{"compound": "orthorhombic Se3TeZn4", "space_group": "Pmm2", "system": "antimony-for-tellurium substitution, substituted fraction x = 1/4", "method": "r2SCAN+D4", "substitution energy E_sub [eV]": 1.64}
{"compound": "orthorhombic STe2Zn3", "space_group": "C222", "system": "silver-for-zinc substitution (next to 4 Te), substituted fraction x = 1/12", "method": "SevenNet-l3i5 (machine-learned potential)", "substitution energy E_sub [eV]": 0.72}
{"compound": "Ca2IrRh3", "space_group": "R-3m", "system": "Pt substituting for Ir, 1 in 4", "method": "LDA", "remark": "doubtful: it includes the strain energy of another functional's geometry", "substitution energy E_sub [eV]": -0.93}
{"compound": "TiRh3", "space_group": "Pm-3m", "system": "Al substituting for Ti, 1 in 8", "method": "MACE-MPA-0 (machine-learned potential)", "substitution energy E_sub [eV]": 0.52}
{"compound": "monoclinic Au9Ti", "space_group": "C2/m", "system": "palladium-for-gold substitution (site 2 of 5), substituted fraction x = 1/27", "method": "r2SCAN", "substitution energy E_sub [eV]": -0.45}
{"compound": "Rb2PbZnF6", "space_group": "Fm-3m", "system": "Cl substituting for F, 1 in 24", "method": "PBEsol+D3(BJ)", "remark": "doubtful: it includes the strain energy of another functional's geometry", "substitution energy E_sub [eV]": 2.05}
{"compound": "cubic Rh7Sb6Yb4", "space_group": "Im-3m", "system": "lead-for-antimony substitution, substituted fraction x = 1/24", "method": "BEEF-vdW", "substitution energy E_sub [eV]": 1.03}
{"compound": "2H-MoSe2", "space_group": "P63/mmc", "system": "zirconium-for-molybdenum substitution, substituted fraction x = 1/8", "method": "r2SCAN", "remark": "doubtful: it includes the strain energy of another functional's geometry", "substitution energy E_sub [eV]": -0.72}
{"compound": "tetragonal Ag4MgY3", "space_group": "P4/mmm", "system": "copper-for-silver substitution, substituted fraction x = 1/16", "method": "r2SCAN+SOC", "remark": "doubtful: it includes the strain energy of another functional's geometry", "substitution energy E_sub [eV]": 0.29}
{"compound": "Sc5SbSe4", "space_group": "C2/m", "system": "S substituting for Se (site 1 of 2), 1 in 12", "method": "MACE-MPA-0 (machine-learned potential)", "substitution energy E_sub [eV]": -0.48}
{"compound": "hexagonal Nb3S4", "space_group": "P63/m", "system": "phosphorus-for-sulfur substitution (6-fold site), substituted fraction x = 1/16", "method": "PBEsol", "substitution energy E_sub [eV]": 0.53}
{"compound": "ZnV2O4", "space_group": "I41/amd", "system": "Cu substituting for Zn, 1 in 4", "method": "PBEsol", "remark": "not the ground state; doubtful: the cell isn't fully relaxed", "substitution energy E_sub [eV]": 1.02}
{"compound": "Cu2Al2S3Te", "space_group": "C2", "system": "Sb substituting for Te, 1 in 4", "method": "LDA", "remark": "doubtful: it includes the strain energy of another functional's geometry", "substitution energy E_sub [eV]": 1.44}
{"compound": "tetragonal GaMg9Sn2", "space_group": "P4/mmm", "system": "indium-for-tin substitution, substituted fraction x = 1/8", "method": "HSE06", "remark": "doubtful: it includes the strain energy of another functional's geometry", "substitution energy E_sub [eV]": 0.24}
{"compound": "monoclinic Sb5Ti11", "space_group": "C2", "system": "bismuth-for-antimony substitution (site 1 of 2), substituted fraction x = 1/10", "method": "r2SCAN", "substitution energy E_sub [eV]": 1.22}
{"compound": "tetragonal AsTa", "space_group": "I41md", "system": "niobium-for-tantalum substitution, substituted fraction x = 1/18", "method": "SevenNet-l3i5+D3(BJ) (machine-learned potential)", "substitution energy E_sub [eV]": -0.30}
{"compound": "tetragonal NiPRh", "space_group": "P4/nmm", "system": "gold-for-nickel substitution, substituted fraction x = 1/8", "method": "HSE06", "substitution energy E_sub [eV]": 3.19}
{"compound": "orthorhombic Ge3Mo2Si5V2", "space_group": "Amm2", "system": "iron-for-vanadium substitution (next to 3 Ge and 7 Si), substituted fraction x = 1/6", "method": "PBEsol", "substitution energy E_sub [eV]": 0.86}
{"compound": "monoclinic AsInS", "space_group": "P21/m", "system": "cadmium-for-indium substitution, substituted fraction x = 1/8", "method": "PBEsol", "remark": "doubtful", "substitution energy E_sub [eV]": 0.26}
{"compound": "hexagonal NSi3Zr5", "space_group": "P63/mcm", "system": "antimony-for-silicon substitution, substituted fraction x = 1/12", "method": "HSE06", "substitution energy E_sub [eV]": 0.37}
{"compound": "rhombohedral GaS", "space_group": "R-3m", "system": "beryllium-for-sulfur substitution, substituted fraction x = 1/14", "method": "r2SCAN+D3(BJ)", "substitution energy E_sub [eV]": 4.64}
{"compound": "tetragonal CoFe5", "space_group": "P4/mmm", "system": "nickel-for-cobalt substitution, substituted fraction x = 1/4", "method": "r2SCAN", "remark": "doubtful: it includes the strain energy of another functional's geometry", "substitution energy E_sub [eV]": 0.22}
{"compound": "tetragonal Hf3Te2", "space_group": "I4/mmm", "system": "gadolinium-for-hafnium substitution (10-fold site), substituted fraction x = 1/15", "method": "r2SCAN+D3(BJ)", "substitution energy E_sub [eV]": 0.82}
{"compound": "cubic C6Cr23", "space_group": "Fm-3m", "system": "magnesium-for-chromium substitution (4-fold site), substituted fraction x = 1/23", "method": "MS-B86bl", "remark": "doubtful: it includes the strain energy of another functional's geometry", "substitution energy E_sub [eV]": 1.48}
{"compound": "trigonal TaTiW", "space_group": "P3m1", "system": "molybdenum-for-tantalum substitution, substituted fraction x = 1/9", "method": "MACE-MPA-0 (machine-learned potential)", "substitution energy E_sub [eV]": -0.25}
{"compound": "trigonal CoGa4RuSc3", "space_group": "P3", "system": "aluminum-for-gallium substitution (4-fold site), substituted fraction x = 1/12", "method": "PET-OMAD-S (machine-learned potential)", "substitution energy E_sub [eV]": 0.05}
{"compound": "In4SSe2Te3", "space_group": "Cm", "system": "Bi substituting for Te (site 1 of 3), 1 in 9", "method": "r2SCAN+D3(BJ)", "substitution energy E_sub [eV]": 1.28}
{"compound": "β-B2CaH8", "space_group": "P42/m", "system": "barium-for-calcium substitution, substituted fraction x = 1/4", "method": "AM05", "substitution energy E_sub [eV]": -0.34}
{"compound": "CaF2", "space_group": "Fm-3m", "system": "Nb substituting for Ca, 1 in 8", "method": "PBEsol", "substitution energy E_sub [eV]": 7.52}
{"compound": "B2 RuV", "space_group": "Pm-3m", "system": "germanium-for-vanadium substitution, substituted fraction x = 1/16", "method": "PBEsol", "substitution energy E_sub [eV]": -0.88}
{"compound": "monoclinic CGe3Si", "space_group": "C2/m", "system": "boron-for-carbon substitution, substituted fraction x = 1/6", "method": "PBEsol", "substitution energy E_sub [eV]": -1.47}
{"compound": "AgHg2AlTe4", "space_group": "I-42m", "system": "Pt substituting for Ag, 1 in 4", "method": "HSE06", "remark": "doubtful: it includes the strain energy of another functional's geometry", "substitution energy E_sub [eV]": 1.03}